Simulation summary

crystal & symmetry & case & theory & remark & result & experiment \\
\hline
cobalt disilicide (CoSi$_2$) & Fm$\bar{3}$m & (111) facet, outer planes as cut: Co/Si/Si/Co at depths of 0.0/0.8/2.3/3.1 Å & r2SCAN+rVV10//rev-vdW-DF2 & not checked against measurements & vacuum work function 4.2 eV & CoSi2 (Fm-3m): work function = 4.4 eV \\
Si(110), each top Si atom capped by one H, after adsorption of 9.6 H nm⁻² & - & removal of one surface atom as SiH2(g), 1.25 nm² cell & rev-vdW-DF2//r2SCAN+rVV10 & not checked against measurements; a rebuilt layer, which a real surface needn't reach; an upper bound & minimum removal energy over the sites sampled, any ligands coming from the surface 2.65 eV & - \\
an isolated pair of neutral I and Ta atoms & - & lowest electronic state found, head-on collision, by centre-of-mass energy & scalar-relativistic LDA & not checked against measurements; lacks spin-orbit coupling, which matters here & apsis of the collision at 1 eV 1.975 Å; apsis of the collision at 3 eV 1.907 Å; apsis of the collision at 10 eV 1.756 Å; apsis of the collision at 30 eV 1.546 Å; apsis of the collision at 100 eV 1.260 Å & - \\
(010) surface of fluorinated β-Ga$_2$O$_3$, 11.6 F atoms/nm² & - & vacancy left by removing a top Ga atom (originally bonded to 3 F and 2 O) and 3 F, 1.37 nm² cell & HSE06-D3(BJ)//r2SCAN+rVV10 & not checked against measurements; the surface is metastable, as it has a lower form & change in energy once the other metal atoms can change sites -1.05 eV & - \\
clean Mo(110) surface & - & O atom (bonded to H and C, and to Mo of the surface) of intact adsorbed acetic acid, coverage 0.89 per nm² & r2SCAN on r2SCAN+rVV10 geometries & - & ground-state Bader charge of O -1.22 e; Bader charge of O with the core hole (hole charge included) -0.81 e; extra electrons in the adsorbate's Bader volumes with the core hole relative to the ground state (overestimate of charge transfer) 0.56 & - \\
the reaction Cu(Cp)* + H* → Cu* + CpH* on Al-terminated θ-CuAl2(001) & - & - & harmonic transition-state theory on rev-vdW-DF2 & this method missed its lab check on barriers; the surface itself rearranges; the saddle is only one stage's, and another may be higher; DFT didn't follow the whole path & log10 of the reverse rate coefficient in s⁻¹ per surface site at 300 °C, for unit coverages of the reacting species 5.0 & - \\
Hf(NMe2)4 adsorbed on amorphous HfO2 with 6.7 OH per nm² & - & coverage 0.84 per nm², reacted: HfC8H25N4 (with H from the surface, on Hf and O) & ωB97M-V//r2SCAN+rVV10 & not checked against measurements; one small patch, and a learned potential made the glass; other products may be lower & ΔE$_{ads}$, reactive, from the gas phase (exothermic < 0) -3.25 eV & - \\
Pca2₁ Hf$_{0.5}$Zr$_{0.5}$O$_2$ with 18.8% Fe on cation sites, compensated by vacancies on 4.69% of O sites & - & stress-free, one quasi-random Hf13Zr13Fe6O61 cell & r2SCAN+rVV10 & an electronic state is unsure & mean Born effective charge on Fe atoms 3.59 e; mean Born effective charge on Hf atoms 5.29 e; mean Born effective charge on Zr atoms 5.33 e; mean Born effective charge on O atoms -2.62 e & - \\
substitutional N at the O site with added H near the interface between amorphous Al$_2$O$_3$ and bixbyite In$_2$O$_3$(001) & - & 7.2 Å into the bixbyite In2O3 from interface 1 & HSE06 & one site in one model; the passivant doesn't stay bonded at the defect & total spin magnetic moment (q = +2) 0.00 μB & - \\
SiO$_2$(101) surface (α-cristobalite) bearing 4.9 OH/nm² as single silanols & - & reaction O-Hf(C5H5)(NMe2)2* + NH3 → O-Hf(NH2)(NMe2)2* + CpH (co-reactant's ligand exchange; following O-H* + HfCp(NMe2)3 → O-Hf(C5H5)(NMe2)2* + HNMe2; the grafted Hf is bonded to one O of the surface), 1.63 nm² cell & transition-state theory on ωB97M-V//r2SCAN+rVV10 & r2SCAN+rVV10 missed its lab check on barriers; a barrierless path may exist; a higher saddle may lie on the way; the products lie above the transition state & lg(r/s⁻¹) per free surface site, gas → TS, 1 Torr, 100 °C -11.1; lg(r/s⁻¹) per free surface site, gas → TS, 1 Torr, 200 °C -8.2; lg(r/s⁻¹) per free surface site, gas → TS, 1 Torr, 300 °C -6.2; lg(r/s⁻¹) per free surface site, gas → TS, 1 Torr, 400 °C -4.9; common logarithm of the rate constant in s⁻¹ for the adsorbed reactant to cross the barrier at 100 °C -8.7; common logarithm of the rate constant in s⁻¹ for the adsorbed reactant to cross the barrier at 200 °C -4.2 & - \\
surface reaction cyclo[CCCHCHCH]* → CCHCHCHC* over the Al/Ir-terminated (110) plane of IrAl & - & - & optB88-vdW//rev-vdW-DF2 & the same calculation in rev-vdW-DF2 missed its lab check; the barrier may be too low, as DFT didn't follow the whole path & reaction barrier measured from the adsorbed reactant 0.81 eV & - \\
gallium nitride (GaN) & P6$_3$mc & magnesium interstitial at an a-type edge dislocation threading along [0001], Burgers vector 1/3⟨11-20⟩, line along [0001], glide plane (1-100), core structure: 5/7 ring, one defect per 10.4 Å of line & HSE06 on r2SCAN geometries & the same calculation in r2SCAN missed its lab check in Si; the core shifts or is rebuilt, so it depends on the defects' spacing & defect–dislocation interaction energy, attraction counted as positive, Fermi energy 1.6 eV above the valence band edge 3.99 eV; defect–dislocation interaction energy, attraction counted as positive, Fermi energy 2.8 eV above the valence band edge 6.94 eV & - \\
Ru_6 on TiN(111):O, with O in all sites of the next N layer & - & lowest form found, unreacted with the surface & r2SCAN+rVV10 & this method missed its lab check; rests on an intact structure that is metastable against reacting with the surface; an idealized termination & fragmentation energy, N → 4 + 2 atoms, both fragments adsorbed 4.61 eV & - \\
wurtzite GaN co-doped with Li (12.5% of cation sites) and Nb (12.5% of cation sites) & - & stress-free, one quasi-random Ga36Li6Nb6N48 cell, uniform polarization reversal through the layered hexagonal structure & LDA & the same calculation in r2SCAN+rVV10 missed its lab check; real films switch at far lower fields & homogeneous-switching coercive field from the path's steepest slope, forward 20.2 MV/cm; intrinsic coercive field for backward switching, from the steepest slope of the energy path 19.0 MV/cm & - \\
dissociative ionization of gaseous AlH$_2$(NH$_2$) to AlH$_2$⁺ + NH$_2$ + 2e⁻ by electron impact & - & - & CCSD(T)//ωB97X-D3(BJ) & not checked against measurements & thermodynamic threshold (T = 0 K) 11.77 eV & - \\
β-Si$_3$N$_4$(0001) surface with 6.0 NH$_2$/nm² and 6.0 NH/nm² & - & reaction N-H* + GaMe3 → N-GaMe2* + CH4 (first ligand exchange), 1.50 nm² cell & r2SCAN+rVV10 & this method missed its lab check on barriers & activation barrier relative to the adsorbed state 1.38 eV; TS energy vs. separated reactants 0.31 eV; reverse reaction barrier relative to the adsorbed product state 1.42 eV & - \\
interstitial N at the coincidence interface of Si-terminated CoSi2(111) with β-Si3N4(0001) & - & one solute atom per 0.49 nm², matched at 4:1 surface cells, rotated by 0°, Si3N4 strained by -1.2% and -1.2% & r2SCAN & this method missed its lab check; an idealized interface, with no sites tried inside the Si3N4; may not be fully relaxed; the fracture surfaces are metastable; includes a transfer of charge that parted faces wouldn't have & ΔW$_{sep}$ per solute atom (Rice-Wang), solute on the Si$_3$N$_4$ fracture surface, negative for embrittlement 1.08 eV; change in interfacial work of separation ΔW$_{sep}$ per area, solute on the Si$_3$N$_4$ side after fracture 0.35 J m-2 & - \\
reaction Rh(acac)(CO)2* → Rh(acac)(CO)* + CO* on Rh(111) precovered with 5.7 NH per nm² & - & 1.57 nm² cell, acac: acetylacetonate & harmonic transition-state theory on rev-vdW-DF2 & this method missed its lab check on clean surfaces' barriers; may be too fast, as any rise to the separated fragments isn't counted & log10 k$_{fwd}$ (s⁻¹) at 200 °C 9.8; log10 k$_{fwd}$ (s⁻¹) at 300 °C 10.4; log10 k$_{fwd}$ (s⁻¹) at 400 °C 10.8; base-10 logarithm of the reaction probability per incident gas molecule at 300 °C, if not blocked by the layer 0.0 & - \\
free-standing TiO$_2$ in the rutile structure (P42/mnm, (110) slab, thickness = 4 cation layers) & - & 2×1 cell, with 2 NH3 taken up on each face per 38 Å² cell & r2SCAN on r2SCAN+rVV10 geometries & not checked against measurements; these methods wrongly put other TiO2 phases below rutile & E − E(bulk P42/mnm rutile + free NH$_3$) at 0 K -10.3 meV per cation & - \\
gas-phase insertion pathway from SiH$_2$(CH$_3$)$_2$ + SiH$_2$ to CH$_3$SiH(CH$_3$)SiH$_3$ & - & - & PBE0-D3(BJ)//ωB97X-D3(BJ) & - & 298 K reaction enthalpy -244.9 kJ mol⁻¹ & - \\
OsSi2 & C2/m & r2SCAN structure, axes b < c < a & PBEsol + Boltzmann transport with a constant mean free path & not checked against measurements; it has a gap, or nearly one, in some functional, so may be no metal & transverse ordinary magnetoresistance Δρ/ρ$_0$ (three-axis mean, B × mean free path = 100 T·nm) 1.0 %; transverse ordinary magnetoresistance Δρ/ρ$_0$ (three-axis mean, B × mean free path = 1000 T·nm) 61 %; orbital Δρ$_∥$/ρ$_0$ averaged over three axes at Bℓ = 100 T·nm 0.39 %; orbital Δρ$_∥$/ρ$_0$ averaged over three axes at Bℓ = 1000 T·nm 10 % & - \\
TiN(001)/a-HfO$_2$/TiN(001) MIM structure with 5.2 added oxygen atoms per nm² & - & Hf atom (bonded to 6 O at 1.97 to 2.33 Å and 1 N at 2.54 Å; 2.5 Å into the amorphous HfO2 from the electrode's outer plane) in a stack & r2SCAN ΔSCF & atoms' shifts narrowly missed their lab check; one small model of the interface; the stack has a lower, rebuilt form; the oxide's binding energies are probably too high & ΔE$_B$(Hf 4f) relative to HfF$_4$ vapor (solid referred to the Fermi level, vapor to the vacuum level) -9.19 eV & - \\
layer of (100)-oriented o-Hf$_{0.5}$Zr$_{0.5}$O$_2$ with an amorphous Al$_2$O$_3$ underlayer & - & O atom (bonded to 3 Al at 1.73 to 1.95 Å; 4.5 Å into the amorphous Al2O3 from the interface) in a stack & HSE06 & one small model of the interface; the alloy is an ordered stand-in & ground-state IAO charge of O -0.89 e & - \\
the reaction Mo(H2O)N* → MoN* + H2O* on Mo/N-terminated β-Mo2N(001) & - & - & harmonic transition-state theory on optB88-vdW//rev-vdW-DF2 & the same calculation in rev-vdW-DF2 missed its lab check on barriers & log10 k$_{fwd}$ (s⁻¹) at 200 °C 7.0; log10 k$_{fwd}$ (s⁻¹) at 300 °C 8.0; log10 k$_{fwd}$ (s⁻¹) at 400 °C 8.7; log10 of the reverse rate coefficient in s⁻¹ per surface site at 300 °C, for unit coverages of the reacting species 10.5 & - \\